[r²SCAN on HSE06 geometries] germanium, As_{Ge}–V_{Ge} center, at the measured lattice, charge 0, spin 1/2, about Cs symmetry, nucleus: Ge with 4 Ge at 2.44 to 2.49 Å, 5.85 Å from the atom with the most spin, mean of 2 alike (remark: probably depends on the cell's size; sensitive to the k-mesh): N↑ − N↓ in the atom's Voronoi cell = 0.036 electrons
[r²SCAN] GaAs in F-43m, ordered alloy with P on 1 of 8 As sites, neutral Ga8As7P cell of symmetry F-43m, in shear on (111) along [11-2], other stresses relaxed (remark: on a k-mesh that may miss the band edges): calculated energy gap between the highest occupied and lowest unoccupied states at 17.5% shear strain (vanishing if the guest species supplies carriers) = 0.28 eV, calculated energy gap between the highest occupied and lowest unoccupied states at 21% shear strain (vanishing if the guest species supplies carriers) = 0.08 eV, calculated energy gap between the highest occupied and lowest unoccupied states at 24.5% shear strain (vanishing if the guest species supplies carriers) = 0.00 eV, calculated energy gap between the highest occupied and lowest unoccupied states at 28% shear strain (vanishing if the guest species supplies carriers) = 0.00 eV, calculated energy gap between the highest occupied and lowest unoccupied states at 31.5% shear strain (vanishing if the guest species supplies carriers) = 0.00 eV, calculated energy gap between the highest occupied and lowest unoccupied states at 35% shear strain (vanishing if the guest species supplies carriers) = 0.00 eV
[r²SCAN] amorphous indium gallium oxide with an atomic In:Ga ratio of 1:5, Ga atom (bonded to 4 O; 2.62 Å from the defect) at interstitial H (charge +1; as a hydroxyl; nearest metals Ga at 2.4 Å, Ga at 2.5 Å, Ga at 2.6 Å, Ga at 2.8 Å and Ga at 3.1 Å) (remark: not checked against measurements; a learned potential made the glass; includes a lasting rearrangement of the glass; without the cell's charged background, about 0.2 eV higher per unit of positive charge; with the core hole its sign may differ): Ga 1s binding energy shift without final-state effects, relative to the Ga average in the defect-free film = 0.20 eV, initial-state chemical shift of the Ga 1s XPS binding energy from the same atom's defect-free value = 0.00 eV
[DD-PBE0] O-vacancy–H complex, i.e. one H sitting in V_O, in a-In2O3 (150 atoms per supercell), sample of 7 electron-trapping sites, Fermi energy at the conduction band edge (remark: a learned potential made the glass; not checked against measurements): fraction of sites where charge state +1 has the lowest formation energy = 100 %
[r²SCAN] Pt_Si–H complex near the interface of HfO2/SiO2 on Si0.75Ge0.25(001) strained to Si, 3.1 Å from interface 1 into the Si0.75Ge0.25, whose upper (001) face abuts SiO2 (remark: one site in one model; not checked against measurements): E_bind of H (isolated-atom reference, positive = stable against loss of the atom), same charge 0 with and without the atom = 2.27 eV, E_bind of H (isolated-atom reference, positive = stable against loss of the atom), same charge -1 with and without the atom = 2.52 eV, binding energy (BE) relative to gas-phase atomic H (EF − E_VBM = 0 in Si0.75Ge0.25, positive means bound) = 2.27 eV, H removal energy referenced to the free atom at EF = (Ec + Ev)/2 of Si0.75Ge0.25 (positive if bound) = 2.49 eV, E_bind(H) (isolated-atom reference, exothermic positive, EF = E_CBM of Si0.75Ge0.25) = 2.52 eV
[PBE0-D3(BJ)/SMD//B3LYP-D4] the aqueous cleavage of the Si-O bond of Si(NH2)(OH)2-OSiH3 (a cluster model of silicon oxynitride) by HF with HCl, 3 further explicit waters, etchant at 1 mol/L, its parts already together, associative path (remark: this method missed its lab check; probably overstates the barrier, as another protonated group would leave first): Gibbs free energy barrier at 25 °C (largest rise from the reactants or any preceding minimum) = 43.9 kJ mol⁻¹, log10 of the Eyring rate constant per bond (s⁻¹) at 25 °C and 1 M preassociated etchant = 5.1
[binary-encounter-Bethe (BEB) theory on G0W0 levels//ωB97X-D3(BJ)] gaseous ReH, name: rhenium monohydride (remark: not checked against measurements): σ_max (total electron-impact ionization) = 7.81 Å², electron energy at the peak of the ionisation cross section = 56 eV
[BEEF-vdW on rev-vdW-DF2 geometries] 4H-polytype SiC(0001) with every topmost Si atom bearing one OH, ordered monolayer of the silanetriol C10H7F17O3Si (O-H* + R-Si(OH)3 → O-Si(OH)2R* + H2O, R = 1H,1H,2H,2H-perfluorodecyl), grafting density 3.05 molecules/nm², 1 per simulation cell (remark: not checked against measurements; on the hexagonally stacked one of this polytype's two terraces; the silanes aren't cross-linked; the reference surface relaxed to a lower form): monolayer formation energy per molecule from the uncoated substrate and the vapor (negative values favorable) = -1.06 eV
[PBE0-D3(BJ)//ωB97X-D3(BJ)] the gas-phase ligand exchange Ir(acac)(CO)2 + GeH4 → IrH(CO)2 + GeH3OC(CH3)(CHC(CH3)(O)), acac: acetylacetonate (remark: not checked against measurements): ΔHr(T = 298 K) = 205.9 kJ mol⁻¹
[RPBE//rev-vdW-DF2] SiH3SiH2SiH2/NiSi(111) (Ni/Si termination, acac precoverage 1.9 × 10¹⁴ cm⁻²), 1.54 nm² cell, acac: acetylacetonate (remark: the same calculation in rev-vdW-DF2 missed its lab check on clean surfaces; the clean surface's cell may differ in width): coverage-induced change in adsorption energy from the clean surface (positive if weaker) = 0.31 eV
[r²SCAN+rVV10] hydroxylated (001) surface of monoclinic HfO2 with 7.6 bridging OH groups per nm², O atom (bonded to H and O; accepting an H bond from O, donating an H bond to O) of intact adsorbed H2O2, surface coverage 0.95 nm⁻²: O–H bond length = 1.03 Å, O–O bond length = 1.47 Å, hydrogen-bond distance to the H of the donor O–H group = 1.81 Å, length of the hydrogen bond donated to oxygen, measured between H and the acceptor = 1.54 Å, height above the topmost non-hydrogen atom of the adsorbate-free surface = 1.5 Å
[RPBE//r²SCAN+rVV10] SnF4(001), reaction Sn* + 4 F* + CO(g) → Sn vacancy + SnF4(CO)(g) at a top Sn atom (originally bonded to 6 F), 1.65 nm² cell (remark: not checked against measurements): overall reaction energy per atom removed = 1.38 eV
[rev-vdW-DF2] bare Ru(0001), band of the symmetric Ru-C stretch of CH bonded to two C and Ru (2 modes per cell) at the reacting site after the step RuCp2 → Ru(C5H5)* + C5H5*, 1.0 nm² cell (remark: the product may have lower forms): bond length averaged over the stretching bonds = 2.279 Å
[r²SCAN with semicore states] a-In–Ga–Zn–O with cation ratio In:Ga:Zn = 3:2:1, Ga atom (bonded to 4 O at 1.81 to 1.88 Å), pristine structure from quench run 3 (remark: such values missed their lab check; a learned potential made the glass; the sign means little, as η is near 1): ⁷¹Ga quadrupole coupling C_Q (eQV_zz/h) = -13.6 MHz
[r²SCAN with semicore states] amorphous gallium zinc oxide with an atomic Ga:Zn ratio of 5:1, O atom (bonded to 3 Ga and 1 Zn at 1.87 to 2.49 Å), pristine structure from quench run 8 (remark: such values missed their lab check; a learned potential made the glass): ¹⁷O C_Q = 3.97 MHz
[ωB97M-V//r²SCAN+rVV10] otherwise clean InP(111)A 2×2 surface, reaction C2H5* + H* → C2H6(g) (recombinative desorption) at two bonded surface atoms (In-C2H5 and P-H), 1.80 nm² slab cell (remark: r2SCAN+rVV10 missed its lab check on barriers; a higher saddle may lie on the way): activation energy Ea = 1.90 eV, reverse barrier from the adsorbed products = 2.42 eV